DFT results

a collision-limit estimate on PBE0-D3(BJ) predicts that the gas-phase reaction MoCl5(OSiMe3) → MoCl5 + OSiMe3 (remark: not checked against measurements) has a log10 of an upper bound on the high-pressure rate constant in s⁻¹ at 200 °C of -6.9, a log10 of an upper bound on the high-pressure rate constant in s⁻¹ at 300 °C of -2.3 and a log10 of an upper bound on the high-pressure rate constant in s⁻¹ at 400 °C of 1.0.

ωB97M-V//ωB97X-D3(BJ) predicts that the gas-phase dissociation RuOCl4⁺ (rearranged) → RuOCl3 + Cl⁺ (remark: not checked against measurements) has a dissociation energy at 0 K of 4.29 eV.

r²SCAN predicts that an In atom (bonded to 6 O; 3.50 Å from the defect) at an O vacancy (charge 0; the missing O was bonded to 2 In and 2 Zn; nearest metals In at 1.7 Å, Zn at 1.8 Å, In at 2.4 Å, Ga at 3.0 Å and Zn at 3.5 Å) in amorphous InGaZnO4 (remark: not checked against measurements; a learned potential made the glass; includes a lasting rearrangement of the glass; with the core hole its sign may differ) has an In 1s binding energy shift without final-state effects, relative to the In average in the defect-free film of 0.21 eV and an initial-state chemical shift of the In 1s XPS binding energy from the same atom's defect-free value of 0.07 eV.

r2SCAN+rVV10 predicts that an m-HfO2 (100) slab in vacuum (P21/c, 6 cation layers) (with 1 × (3 O replaced by 2 N) on each face per 27 Å² cell) (remark: not checked against measurements) has a mean bond length of N bound to 4 cations (inside the film) of 2.08 Å and a mean Bader charge of N bound to 4 cations (inside the film) of -1.57 e.

transition-state theory on r2SCAN+rVV10 predicts that the reaction Br* + H* → HBr(g) (recombinative desorption) at the two atoms of one dimer (Si-Br and Si-H) on otherwise passivated Si(001)-(2×1):Cl surface (2.36 nm² cell) (remark: this method missed its lab check on barriers; the products lie above the transition state; the saddle may be that of another motion) has a log₁₀ k at 400 °C (barrier crossing, k in s⁻¹) of -5.4, a log₁₀ k at 600 °C (barrier crossing, k in s⁻¹) of -0.9, a log₁₀ k at 800 °C (barrier crossing, k in s⁻¹) of 1.9 and a log₁₀ k at 1000 °C (barrier crossing, k in s⁻¹) of 3.8.

r²SCAN predicts that an O atom (neighbours Ga at 1.91 Å (which has 4 O), Ga at 1.97 Å (4 O), Ga at 2.10 Å (4 O); 1.66 Å from the defect) at an O vacancy (charge +1; the missing O was bonded to 3 Ga; nearest metals Ga at 1.8 Å, Ga at 1.8 Å, Ga at 2.0 Å, Ga at 3.3 Å and Ga at 3.5 Å) in amorphous oxide of In and Ga in the atomic ratio 1:5 (remark: not checked against measurements; a learned potential made the glass; this form is never the stable one in HSE06) has an isotropic component of the ¹⁷O hyperfine tensor of -97.0 MHz, a principal ¹⁷O hyperfine coupling constant of smallest magnitude of -86.0 MHz, a ¹⁷O hyperfine principal value (intermediate in magnitude) of -87.0 MHz and a principal ¹⁷O hyperfine coupling constant of largest magnitude of -117 MHz.

HSE06 on r2SCAN geometries gives a Zn atom (bonded to 4 O; 2.60 Å from the defect) at interstitial H (charge -1; as a hydroxyl; nearest metals Zn at 2.3 Å, Ga at 2.3 Å, Zn at 2.6 Å, Zn at 2.7 Å and In at 2.7 Å) in amorphous In-Ga-Zn-O (In:Ga:Zn = 4:2:3) (remark: such values missed their lab check; a learned potential made the glass; metals trap two of the electrons, and in HSE06 such forms are almost never as stable as charge +1) a ⁶⁷Zn NQCC (C_Q) of -26.8 MHz.

LC-ωPBE-D3(BJ)/SMD//B3LYP-D4 gives the aqueous cleavage of the Si-O bond of Si(OH)2-O in the ring Si(OH)2O(Si(OH)2O) (a cluster model of strained SiO2) by HF2⁻ (3 further explicit waters, etchant at 1 mol/L, associative path) (remark: this method missed its lab check) a largest free energy barrier at 25 °C measured from the reactants or any preceding minimum of 23.1 kJ mol⁻¹ and a log10(k_Eyring/s⁻¹) per bond at 25 °C with 1 mol/L etchant of 8.8.

detailed balance with unit sticking on rev-vdW-DF2 predicts that CH3NC(CH3)NCH2 on Co(0001) (remark: this method missed its lab check on binding energies) has a log10 of the rate constant for desorption in s⁻¹ at 200 °C of -7.5, a log10 of the rate constant for desorption in s⁻¹ at 300 °C of -3.0 and a log10 of the rate constant for desorption in s⁻¹ at 400 °C of 0.2.

ωB97M-V//r2SCAN+rVV10 predicts that octafluorocyclobutane adsorbed on a free monolayer of h-BN (coverage 0.74 per nm², intact) (remark: not checked against measurements) has an adsorption energy, defined as E(adsorbate/surface) − E(surface) − E(free adsorbate) of -0.35 eV.

r²SCAN gives a Zn atom (bonded to 4 O; to 5 O without the defect; 2.65 Å from the defect) at interstitial H (charge +1; as a hydroxyl; nearest metals Zn at 2.3 Å, Ga at 2.4 Å, Zn at 2.7 Å, In at 2.8 Å and Ga at 2.9 Å) in amorphous In-Ga-Zn-O (In:Ga:Zn = 3:1:2) (remark: such values missed their lab check; a learned potential made the glass) a ⁶⁷Zn NQCC (C_Q) of 16.1 MHz and a quadrupolar asymmetry of 0.55.

transition-state theory on HSE06-D3(BJ)//r2SCAN+rVV10 predicts that the reaction O-SiMe3* + NH3 → O-H* + SiMe3(NH2) (inhibitor's displacement; following O-H* + SiMe3(NMe2) → O-SiMe3* + HNMe2; the grafted Si is bonded to one O of the surface) on hydroxylated alpha-Al2O3 (0001) surface with 15.3 bridging OH groups per square nanometre (1.37 nm² cell) (remark: not checked against measurements) has a log10 of the rate coefficient in s⁻¹ for crossing the barrier out of the adsorbed state at 300 °C of -8.4 and a log10 of the rate coefficient in s⁻¹ for crossing the barrier out of the adsorbed state at 400 °C of -5.5.